DFT results

Compound, Symmetry, Case, Method, Result, expt.
2H-barium cobaltate, -, -, DFT-r2SCAN, lattice constant a 5.657 Å; lattice constant c 4.705 Å; density 6.220 g/cm³; mean distance to the nearest neighbour 2.064 Å; mean distance from Co to its 6 nearest neighbours 1.871 Å, "a = 5.652, c = 4.763 Å (2H-BaNiO3 type), density = 6.1 g/cm³ (BaNiO3 type)"
strontium titanium ruthenium oxide (Sr2TiRuO6), P4/mmm, "substitutional N on the O site (next to 2 Ru), dopant: N, 8.33%", DFT-PBEsol, lattice constant a 5.546 Å; lattice constant c 3.849 Å; mean distance from the doped site to its 2 nearest neighbours 1.769 Å; change in volume per atom 0.278 %, -
intermetallic BaMg14Ga, Amm2, "substitutional Li on the Mg site (site 1 of 7), 1 in every 28 substituted", DFT (LDA), lattice constant a 10.15 Å; lattice constant b 6.267 Å; lattice constant c 11.62 Å; mean distance from the doped site to its 12 nearest neighbours 3.153 Å; change in volume per atom -0.518 %, -
ordered Ge1.5Si1.5N4, R-3m, "substitutional Sb on the Si site (4-fold site), 1 in every 6 substituted", DFT-PBE, lattice constant a 5.797 Å; lattice constant c 14.19 Å; mean distance from the doped site to its 4 nearest neighbours 2.018 Å; change in volume per atom 5.425 %, -